First-principles data

formula, space group, method, calculated band gap [eV]
Ba6 Cd1 Ni2 O18 W3, "P-3m1, trigonal", HSE06, 4.46